Compound, Space group, System, measured, Theory, Remark, Result
orthorhombic LiHTe, Pmc2_1, +1.5% biaxial strain in the (100) plane, -, GGA-PBEsol, -, hole effective mass m_h* harmonically averaged over directions 0.560 m0; strain energy 0.637 meV atom⁻¹; mean in-plane stress σ_∥ (positive = tensile) 0.354 GPa
CuTlTe2, I-42d, -, "CuTlTe2 (phase not stated): formation enthalpy -0.188 eV/atom (298 K, EMF)", GGA-PBEsol, -, enthalpy of formation -0.09 eV atom⁻¹
Sr4Ti3O10, I4/mmm, at 12 GPa, -, rigid-ion Morse (force field), -, volume 12.0 Å³/atom
ZnPo, F-43m, -, -, HSE, -, "calculated direct gap E_g,dir 0.413 eV"
tetragonal Mn2N, P4_2/mnm, -, -, HSE, -, calculated E_gap 0.00 eV
PuRh3, Pm-3m, +2% biaxial strain in the (110) plane, -, GGA-PBEsol, -, DOS near E_F (about ±0.2 eV) 4.267 states/eV per atom; ⟨v_F⟩ 1.003 10⁵ m/s; strain energy 12.28 meV atom⁻¹; mean in-plane stress σ_∥ (positive = tensile) 6.561 GPa
hexagonal Co6BSn2, P-62m, -, -, PBEsol+DMFT, -, max. long-lived d moment (PM state) 0.576 μ_B; maximum equal-time d-shell moment 1.504 μ_B; quasiparticle mass renormalisation 2.031
rhombohedral ordered Hf0.5Zr0.5TaN2, R3m, on the lattice of HfZrV2N4, -, GGA-PBEsol, -, DOS near E_F (about ±0.2 eV) 0.330 states/eV per atom
trigonal MgBeHg2Te4, P3m1, -, -, GGA-PBEsol, -, B_0 43 GPa
tetragonal Co2WGe2, I4/mmm, -, -, DFT-LDA, -, enthalpy of formation 0.16 eV atom⁻¹
BaMgAsH, P4/nmm, -, -, GGA-PBEsol, -, volume 22.2 Å³/atom
trigonal PdPt2NiGe2, P3m1, at 3 GPa, -, N12, -, DOS near E_F (about ±0.2 eV) 0.424 states/eV per atom
CaZn2O3, Immm, at 10 GPa, -, MACE-MPA-0 (machine-learned potential), -, volume 11.2 Å³/atom
rhombohedral NiCu5, R32, -, -, optB88-vdW, doubtful: it includes the strain energy of another functional's geometry, enthalpy of formation 0.02 eV atom⁻¹
orthorhombic MgLaScO4, Aem2, -, -, HSE, -, "calculated direct gap E_g,dir 5.128 eV"
tetragonal Ir5CoNi2, I4/mmm, -, -, DFT-LDA, doubtful: it includes the strain energy of another functional's geometry, enthalpy of formation 0.11 eV atom⁻¹
orthorhombic Ta3Ti3WIr5, Cmm2, -, -, r²SCAN, -, longest Ta–neighbour distance in the first coordination sphere 3.520 angstrom
BaMn2Pb2, I4/mmm, -, -, HSE, -, DOS near E_F (about ±0.2 eV) 0.167 states/eV per atom; highest spin magnetic moment among all atomic sites 4.398 μ_B
trigonal Sn6Ge5Si, P3m1, -2.4% biaxial strain in the (0001) plane, -, DFT-LDA, -, calculated E_gap 0.00 eV
trigonal ZrSn3Se8, P-3m1, -, -, HSE06+D3, -, lattice parameter a 7.623 angstrom; unit-cell edge length c 6.330 angstrom; calculated density 5.625 g/cm³; mean nearest-neighbour (NN) spacing 2.697 angstrom; shortest Sn–X distance (X in the first shell) 2.686 angstrom; longest Sn–neighbour distance in the first coordination sphere 2.711 angstrom
Ba2HfSe4, P21/m, +2.25% shear strain between [100] and [010], -, r²SCAN, -, electron effective mass m* 0.66 m0
hexagonal Ti2TaC, P6_3/mmc, at 20 GPa, -, WC, -, DOS near E_F (about ±0.2 eV) 0.837 states/eV per atom
rhombohedral InAlO3, R3c, -3% biaxial strain in the (10-10) plane, -, r²SCAN, -, "lowest Γ-point phonon frequency excluding acoustic modes (imaginary reported as negative) 145.3 1/cm; relative permittivity ε_r (electronic contribution, averaged over directions) 3.857; mean long-wavelength refractive index 1.964"
tetragonal HfRu2Cu, P4/mmm, -, -, r²SCAN, -, enthalpy of formation -0.24 eV atom⁻¹
monoclinic Li2Ga2O3Te, C2, -, -, SevenNet-0 (machine-learned potential), -, lowest Γ-point phonon frequency excluding acoustic modes (imaginary reported as negative) 38.14 1/cm
monoclinic FeSeO, P2_1/c, at 5 GPa, -, SOGGA, -, volume 11.2 Å³/atom
monoclinic MgHg2S3, Cc, -, -, revTPSS, doubtful: it includes the strain energy of another functional's geometry, enthalpy of formation -0.54 eV atom⁻¹
triclinic ordered ZnSiP0.5SbAs0.5, P1, P1 order with 67% unlike pairs, -, HSE12, doubtful: it includes the strain energy of another functional's geometry, energy relative to the ordered C2 structure -25.04 meV atom⁻¹
orthorhombic Y3Li4Ge4, Immm, -, -, GGA-PBEsol, -, DOS near E_F (about ±0.4 eV) 0.249 states/eV per atom
orthorhombic ordered W0.375Mo0.625, Imm2, -, -, HISS, -, DOS near E_F (about ±0.2 eV) 0.360 states/eV per atom
trigonal ordered Ga0.625Al0.375Te0.125Se0.875, P3m1, -, -, PET-OMat-S+D3(BJ) (machine-learned potential), -, C44 6.84 GPa; VRH Poisson's ratio 0.274
monoclinic C14H24CoN2O15As4, C2/c, -, -, rVV10, -, volume 10.3 Å³/atom